| compound | space group | system | functional | remark | result |
|---|---|---|---|---|---|
| Zr₂Pt₂AlBi(110) surface | I-42d | 6.7 Å thick | DFT (r2SCAN) | - | average nearest-neighbour interatomic distance 2.623 Å; slab thickness between the outermost nuclei 5.072 Å; smallest interatomic separation 2.508 Å |
| Sc₂Mn₃ZnCd₃ | Cm | - | HISS | - | density of states within about 0.4 eV of the Fermi energy 0.410 states/eV per atom |
| NiAu4Zn3 | P4/mmm | (110) surface, 4.4 Å film | hybrid DFT (HSE06) | - | work function φ 4.60 eV |
| NiCu₈ | I4/mmm | - | DFT (r2SCAN) | - | volume per atom 11.3 Å^3/atom |
| Zr₅Te₄ | I4/m | Ca replacing Zr (Ca_Zr) (12-fold site), sublattice concentration 1/15 | MS1 | doubtful: it includes the strain energy of another functional's geometry | ΔE_sub 1.59 eV |
| TaWSe₃Te | Imm2 | neutral antisite Te on the Se sublattice (Te_Se) (site 2 of 3), 24-site supercell | hybrid DFT (HSE06) | - | density of states within about 0.4 eV of the Fermi energy 0.358 states/eV per atom |
| MgCu5 | C2/m | (100) surface, 11.6 Å film | DFT (r2SCAN) | - | average nearest-neighbour interatomic distance 2.495 Å; slab thickness between the outermost nuclei 10.16 Å; smallest interatomic separation 2.417 Å |
| Zr₂PdAu₃ | P4mm | neutral antisite Zr on the Au sublattice (Zr_Au) (next to 5 Au and 5 Zr), relative to the pure elements, supercell of 24 atoms | r²SCAN-L | doubtful: it includes the strain energy of another functional's geometry | E_f 2.07 eV |
| Mn₄Pt₄Ni₅ | I4/m | - | PET-OMat-S (machine-learned potential) | not the ground state | volume per atom 13.2 Å^3/atom |
| CaPb2Te3 | - | (010) film, about 10 Å thick, with Sr for the outermost Ca | DFT-PBEsol | - | calculated bandgap energy 1.00 eV |
| ScZn₂SbO₆ | R3 | - | RS-DDH | - | calculated largest energy gap near the Fermi level 5.134 eV; calculated energy gap between occupied and unoccupied states 5.134 eV |
| InAlSe₂ | Cc | - | DD-PBE0 | - | calculated largest energy gap near the Fermi level 1.125 eV; calculated energy gap between occupied and unoccupied states 1.125 eV |
| Mg₄RhAu₂Ag | R-3m | - | DFT-PBEsol | - | bulk modulus 96 GPa |
| Ru3PtAl4 | Pmmm | Cd substituting for Al (next to 6 Al and 8 Ru), 1 in 16 | PET-MAD-S 1.6 (machine-learned potential) | - | ΔE_sub 2.88 eV |
| antiperovskite Ca₃SnO | - | As replacing Sn (As_Sn), sublattice concentration 1/8 | r²SCAN+D3(BJ)-ATM | - | calculated energy gap between occupied and unoccupied states 0.000 eV |
| Ta₂W₂Se₇Te | Pm | neutral antisite Te on the Ta sublattice (Te_Ta) (next to 6 Se), relative to the pure elements, supercell of 24 atoms | DFT (r2SCAN) | doubtful: it includes the strain energy of another functional's geometry | E_f 5.42 eV |